DFT results

Task: estimate the r²SCAN result for a Ta₃₅WN₁₈(1-10) slab (space group P1).
Answer: surface energy per unit area 2.97 J/m²

Q: What does r2SCAN+rVV10 give for a PbCd₁₄Te₁₆(104) slab (space group P-42m) (remark: may be polar)?
A: The surface energy per unit area is 0.39 J/m².